{"formula": "a shorted capacitor of polar (Pca21) HfO2 (111) between W-ended WN(0001) electrodes", "case": "6 cation planes thick, NiAs-type WN strained to fit the film, abrupt single-domain model, polarization counted from cubic fluorite", "xc": "r2SCAN+rVV10", "remark": "not checked against measurements", "lowest eigenvalue of the in-plane strain tensor of the electrode matched to the film (tension positive) [%]": -5.0, "max. principal electrode strain for lattice matching to the film (tensile > 0) [%]": -2.5}
{"formula": "shorted capacitor of (0001)-oriented wurtzite-type AlN with (001)-oriented, SrO-terminated SrIrO3 electrodes", "case": "8 cation layers thick, cubic perovskite SrIrO3 strained to match the film, single domain with abrupt interfaces", "xc": "r2SCAN+rVV10", "remark": "not checked against measurements", "lowest eigenvalue of the in-plane strain tensor of the electrode matched to the film (tension positive) [%]": -4.1, "max. principal electrode strain for lattice matching to the film (tensile > 0) [%]": -0.3}